a (100)-oriented In1 Pt4 Tb1 surface (F-43m) (top layer a half-occupied layer of Tb, then 2 Pt) was studied in r2SCAN, where its surface energy equals 1.4 J/m2. Within r2SCAN, a (110)-oriented B2 O6 Zn3 surface (P-1) (top layer ZnO, then Zn2O3) is found to have a surface energy of 0.5 J/m2. Within r2SCAN, a (001)-oriented infinite-layer SrCuO2 surface (P4/mmm) (top layer a half-occupied layer of CuO2, then Sr) is found to have a surface energy of 1.3 J/m2. a (110)-oriented Cu3Au-type Ni3Sn surface (top layer a half-occupied layer of Ni, then NiSn) was studied in r2SCAN, where its surface energy equals 1.9 J/m2. The (51-1) surface of η2-CuAl (C2/m) (ending in CuAl2 over Cu3Al) was studied in r2SCAN, where its surface energy equals 1.4 J/m2. Within r2SCAN, a (21-30)-oriented Au1 Nd1 Sn1 surface (P63/mmc) (top layer Au (out of AuSn), then Sn (out of AuSn) and 2 Nd) is found to have a surface energy of 1.2 J/m2. The (133) surface of SeS (Fddd) (ending in SeS over SeS and SeS) was studied in r2SCAN+rVV10, where its surface energy equals 0.1 J/m2. The (011) surface of MnGe2F6 (P21/c) (ending in half a plane of F over Ge, half a plane of F and GeF) was studied in r2SCAN+U, where its surface energy equals 0.2 J/m2. The (100) surface of FeSi2 (P4/mmm) (ending in half a plane of Si over Fe) was studied in r2SCAN, where its surface energy equals 1.9 J/m2. Within r2SCAN+rVV10, a (11-20)-oriented Cd4 Mg1 Te5 surface (R3m) (top layer Cd4 Mg1 Te5, then Cd4 Mg1 Te5) is found to have a surface energy of 0.4 J/m2. Within r2SCAN, a (01-15)-oriented 3R-CuInO2 surface (top layer a half-occupied layer of Cu, then InO2) is found to have a surface energy of 1.1 J/m2. The (11-20) surface of BiAlO3 (R3m) (ending in O over BiAlO) was studied in r2SCAN, where its surface energy equals 1.3 J/m2. Within r2SCAN, a (131)-oriented F1 O7 Ta3 surface (Cmmm) (top layer a half-occupied layer of OF, then 2 O) is found to have a surface energy of 0.9 J/m2. a (10-10)-oriented 4H-ZnS surface (top layer ZnS, then Zn2S2) was studied in r2SCAN, where its surface energy equals 0.7 J/m2. The (10-10) surface of MoAl5 (P321) (ending in Mo3Al17 over Mo4Al16) was studied in r2SCAN, where its surface energy equals 1.8 J/m2. Within r2SCAN+U, a (001)-oriented Co3 Cr4 O24 P6 surface (P-1) (top layer O, then Cr, O and P) is found to have a surface energy of 0.8 J/m2. Within r2SCAN, a (011)-oriented Ba1 Cu1 Sc1 Se3 surface (Cmcm) (top layer Cu, then 2 Se) is found to have a surface energy of 0.5 J/m2. The (001) surface of Ce4Ni6Al23 (C2/m) (ending in 2 Al over Al) was studied in r2SCAN, where its surface energy equals 1.4 J/m2. The (0001) surface of Ca2LaCu6 (P6/mmm) (ending in half a plane of Ca2La over 6 Cu) was studied in r2SCAN, where its surface energy equals 1.1 J/m2. Within r2SCAN, the (010) surface of ScPd2Sn2 (Pmmn) (ending in ScPd2Sn2 over ScPd2Sn2) is found to have a surface energy of 1.0 J/m2. The (10-10) surface of ThRhGa (P-62m) (ending in Th over Rh) was studied in r2SCAN, where its surface energy equals 1.5 J/m2. Within r2SCAN, a (301)-oriented Al8 Si1 surface (I4/mmm) (top layer Al8 Si1, then Al8 Si1) is found to have a surface energy of 0.9 J/m2. Within r2SCAN, the (110) surface of PrO (Fm-3m) (ending in PrO over PrO) is found to have a surface energy of 1.4 J/m2. a (110)-oriented wurtzstannite Cu2ZnSnS4 surface (top layer S, then Zn) was studied in r2SCAN, where its surface energy equals 0.3 J/m2. a (010)-oriented double perovskite Ca3TeO6 surface (top layer O, then O and CaO) was studied in r2SCAN, where its surface energy equals 1.5 J/m2. Within r2SCAN, a (100)-oriented Al1 Cu1 Sc2 surface (P4/mmm) (top layer a half-occupied layer of CuAl, then 2 Sc) is found to have a surface energy of 1.6 J/m2. Within r2SCAN+rVV10, a (10-17)-oriented As1 Si1 Te3 surface (R-3) (top layer Te, then Te (out of SiTe), Si (out of SiTe), As, Te and Te) is found to have a surface energy of 0.3 J/m2. a (112)-oriented Co1 Cr1 O4 surface (Cmcm) (top layer O, then O) was studied in r2SCAN+U, where its surface energy equals 0.5 J/m2. Within r2SCAN, a (010)-oriented Al5 Cr1 Ru6 surface (Cmmm) (top layer Ru2Al2, then CrRu2Al) is found to have a surface energy of 2.4 J/m2. The (111) surface of Rh2ZnGe (Fm-3m) (ending in half a plane of Zn over Rh) was studied in r2SCAN, where its surface energy equals 1.5 J/m2. a (01-12)-oriented Fe1 O12 P3 Ti2 surface (R-3c) (top layer a half-occupied layer of Fe, then O) was studied in r2SCAN, where its surface energy equals 0.7 J/m2. a (1-11)-oriented Au2 F8 Sn1 surface (P-1) (top layer F, then F and AuF) was studied in r2SCAN+rVV10, where its surface energy equals 0.5 J/m2.